First-principles data

We ran r2SCAN on an O atom (bonded to 2 In and 1 Zn at 1.97 to 2.10 Å) in amorphous InGaZnO4 (defect-free, quenched sample 6) (remark: such values missed their lab check; a learned potential made the glass) and found that its C_Q (e²qQ/h) of ¹⁷O is 3.94 MHz and its EFG asymmetry parameter η is 0.67. We ran transition-state theory on rev-vdW-DF2//r2SCAN+rVV10 on HfCl4 adsorbed on a full inhibitor layer of (dimethylamino)trimethylsilane (bound by SiMe3(NMe2) → SiC5H14N* + ½ H2; 2.0 per nm²) on bare Cu(100) (1.01 nm² cell, gas at 10 Pa) (remark: not checked against measurements; it binds more strongly between the inhibitors; rates may be too high at low temperature; with estimated vibrations) and found that its log10(equilibrium coverage) of the molecularly adsorbed species at 250 °C, as a fraction of sites and with reactions neglected is -5.6.